At the HSE06+D3 level, monoclinic C6H18Cl4P2Si (space group P21/c) shows a calculated band gap of 5.61 eV.
At the PET-OMat-S (machine-learned potential) level, orthorhombic YCuAlGa (space group Cmc21) shows a polycrystalline shear modulus in the Voigt-Reuss-Hill approximation of 49.37 GPa, an isotropic Young's modulus in the Voigt–Reuss–Hill (VRH) scheme of 123.7 GPa, a VRH Poisson's ratio of 0.253, a polycrystalline longitudinal sound velocity of 5.096 km/s, an isotropic aggregate VS of 2.931 km/s and a θD from elastic constants of 369.8 K.
At the MACE-MPA-0 (machine-learned potential) level, orthorhombic HfIrSi (space group Pnma) shows a bulk elastic modulus of 217 GPa.
At the rev-vdW-DF2 level, trigonal Pt5SSe8Te (space group P3m1) (+2% (0001) biaxial strain, out-of-plane dimension fixed) shows an E_strained − E_unstrained of 11.36 meV per atom and a direction-averaged in-plane stress σip (positive for tension) of 4.233 GPa.